Calculated properties

At the HSE06 (relaxed in HSE06) level, a single Cl-for-O substitution in an amorphous oxide with cation composition In:Ga:Zn = 10:1:1 (remark: a learned potential made the glass; not checked against measurements; the sites that gave a value needn't be typical; some of the neutral vacancies are shallow in r2SCAN, and may ionise in a larger cell) shows a standard deviation over sites of the Fermi level, counted upwards from the conduction band minimum, at which the ion takes two electrons and parts into a neutral O vacancy and a distant ion (charge +1) of 0.68 eV.

At the HISS level, the Cl_O defect in a-Ga-Zn-O (Ga/Zn = 1/1) (remark: a learned potential made the glass; not checked against measurements) shows a standard deviation over sites of the Fermi level, counted upwards from the conduction band minimum, at which the ion takes two electrons and parts into a neutral O vacancy and a distant ion (charge +1) of 0.43 eV.

According to DFT-HSE06, a single F-for-O substitution in an amorphous oxide with cation composition In:Ga:Zn = 1:3:6 (remark: a learned potential made the glass; not checked against measurements; some of the neutral vacancies are shallow in r2SCAN, and may ionise in a larger cell) has a standard deviation over sites of the Fermi level, counted upwards from the conduction band minimum, at which the ion takes two electrons and parts into a neutral O vacancy and a distant ion (charge +1) of 0.24 eV.